Q: What does SevenNet-0 (machine-learned potential) give for Ca2GeO4 [No. 14]?
A: The shear modulus (VRH average) is 35.98 GPa, the polycrystalline Young's modulus (Hill) is 94.40 GPa, the νH is 0.312, the polycrystalline longitudinal elastic wave velocity vl is 5.896 km s⁻¹, the polycrystalline shear wave velocity is 3.084 km s⁻¹ and the θD from the mean sound velocity is 430.4 K.